Simulation summary

According to PBEsol, the band of the O-H stretch of weakly hydrogen-bonded OH bonded to three In (the lower in wavenumber of 2 such; one mode per cell) at the reacting site after the step O-H* + HfCl4 → O-HfCl3* + HCl on In2O3(111) (bixbyite, hydroxylated, 3.4 bridging OH/nm²) (1.8 nm² cell) (remark: such values missed their lab check in r2SCAN+rVV10; the product may have lower forms) has a vibrational frequency in the harmonic approximation of 3307 cm^-1.

At the HSE06 on r2SCAN+rVV10 geometries level, polar orthorhombic (Pca21) ZrO2 ((111) film at +1% biaxial strain, lowest unconstrained path found for polarization reversal in 32 formula units) (remark: not checked against measurements; the saddle is unconfirmed; may be too low) shows a ΔEsw (switching barrier) of 38.8 meV per formula unit.

At the HSE06 on r2SCAN+rVV10 geometries level, HfO2 (Pca2₁) doped with Ti at 6.25% of the cation sublattice ((001) film at -2% biaxial strain, one quasi-random Hf30Ti2O64 cell, uniform polarization reversal with oxygen crossing the cation planes, through Pbcm) (remark: not checked against measurements) shows a ΔEsw (switching barrier) of 149.3 meV per formula unit.

At the ωB97M-V//ωB97X-D3(BJ) level, the dissociation of gaseous As(NH2)2⁻ into As(NH2) and NH2⁻ (remark: not checked against measurements; a ground state's spin is unsure) shows a fragmentation energy at 0 K of 2.79 eV.

According to r2SCAN, an ordered alloy with Y substituting for 1 of 4 Al atoms in aluminum nitride (P63mc) (wurtzite structure, neutral Al3YN4 cell of symmetry P3m1, Y fills whole (0001) planes, in tension along [0001], other stresses relaxed) has an Y-N bond length (most elongated bond of this type) under a tensile strain of 12.5% of 2.696 Å, an Y-N bond length (most elongated bond of this type) under a tensile strain of 15% of 2.890 Å, an Y-N bond length (most elongated bond of this type) under a tensile strain of 16.2% of 3.024 Å and an Y-N bond length (most elongated bond of this type) under a tensile strain of 17.5% of 3.352 Å.

According to r2SCAN, an interstitial Zn atom in a-SiC:H with 42% H (charge 0, mean over cells) (remark: the glass is a bond-switching model) has a N↑ − N↓ in the initial state of migration of 0 μ_B, a Zn nearest-neighbor distance before migration of 1.65 Å and an E_strain of the glass (initial state of migration) of 3.81 eV.

At the LAK + a wind-force scattering model level, the jump of one solute Zn atom into a neighboring Cu vacancy in Cu (Fm-3m) (2.53 Å jump with fractional vector 0, 0.5, 0.5) (remark: the same calculation in r2SCAN missed its lab check) shows an electromigration wind-force coefficient K, Z*_wind × ρ, with j parallel to the jump vector (negative = force in the direction of electron flow) of -85 μΩ·cm.

According to LDA, a 5-layer stack of WS2 in AbA CaC AcA CaC AbA stacking (sites lettered from the bottom, anions in capitals) (remark: not checked against measurements) has a calculated band-gap energy of 0.9 eV.

At the r2SCAN level, P substituting for N at an extrinsic stacking fault (ESF) on (0001) in gallium nitride (P63mc) (charge 0) shows a Bader charge on P at the site closest to the fault plane of -1.09 e, a distance between phosphorus and its closest atom, for P on the site nearest the fault plane of 2.198 Å, a Q_Bader(P), far from the fault of -1.11 e, a P nearest-neighbour distance far from the fault plane of 2.2 Å and a V_rel (far from the fault) of 14.4 Å³.

At the binary-encounter-Bethe (BEB) theory on Hartree-Fock orbitals with an ωB97M-V threshold level, gaseous In(OMe) (name: methoxoindium) (remark: not checked against measurements) shows a total electron-impact ionization cross section at the peak of 8.80 Å² and an electron kinetic energy at the ionisation cross-section peak (E_peak) of 79 eV.

At the r2SCAN level, a complex of H in an interstitial position and a Zn monovacancy (H_{i}–V_{Zn}) in IGZO (P2/m) (Ga and Zn ordered in rows, charge -1, Cs symmetry, atom: the defect's H, with 1 O as neighbours) shows an Einstein frequency along the stiffest axis (all other atoms fixed) of 3427 cm^-1, an Einstein wavenumber along the intermediate principal axis (all other atoms fixed) of 769 cm^-1 and a lowest principal Einstein frequency of the atom with the rest of the lattice held fixed of 713 cm^-1.

At the r2SCAN level, an O atom (bonded to 2 In and 1 Ga; 3.38 Å from the defect) at an O vacancy holding one H (charge -1; as H on metal; the missing O was bonded to 3 In; nearest metals In at 1.6 Å, In at 2.1 Å, Ga at 3.1 Å, In at 3.5 Å and In at 3.6 Å) in amorphous ternary oxide containing indium and gallium in a mole ratio of 1 to 1 (remark: such values missed their lab check; a learned potential made the glass; it may ionize in a larger cell; metals trap two of the electrons, and in HSE06 such forms are almost never as stable as charge +1) shows a C_Q(¹⁷O) of 4.43 MHz and a quadrupolar asymmetry parameter ηQ of 0.45.